First-principles data

- indium gallium aluminum phosphide (InGaAlP3) (Pmm2): SCAN orientationally averaged effective hole mass (harmonic average) 0.271 m_0
- Ge1 O2 Zn1 (Cmc21): LDA orientationally averaged effective hole mass (harmonic average) 0.675 m_0
- Mg2 S1 Se1 (P3m1), at 6 GPa: BLYP orientationally averaged effective hole mass (harmonic average) 0.687 m_0
- magnesium cadmium tin oxide (MgCdSn2O6) (R3): LDA orientationally averaged effective hole mass (harmonic average) 2.083 m_0
- MgZnSi2As4 (I-4), -3.6% uniaxial strain along [110]: LDA orientationally averaged effective hole mass (harmonic average) 0.197 m_0
- GeSi2O6 (C222), +1.6% biaxial strain in the (010) plane: PBEsol (remark: doubtful) orientationally averaged effective hole mass (harmonic average) 2.842 m_0
- sodium copper iodide (Na3CuI4) (P-43m): PW91 (remark: doubtful) orientationally averaged effective hole mass (harmonic average) 2.507 m_0
- yttrium scandium aluminum nitride (YScAlN3) (P3m1): LDA (VWN) (remark: doubtful: the gap is so narrow that the bands may be inverted) orientationally averaged effective hole mass (harmonic average) 0.424 m_0
- As3 Mg6 P1 (R-3m): r2SCAN orientationally averaged effective hole mass (harmonic average) 0.556 m_0
- F1 H2 La1 (P6/mmm): r2SCAN (remark: doubtful) orientationally averaged effective hole mass (harmonic average) 0.383 m_0
- scandium zinc oxide (Sc2ZnO4) (R3m): r2SCAN orientationally averaged effective hole mass (harmonic average) 1.103 m_0
- Ge1 O8 Si2 Zr1 (P3), at 8 GPa: r2SCAN (remark: doubtful) orientationally averaged effective hole mass (harmonic average) 3.435 m_0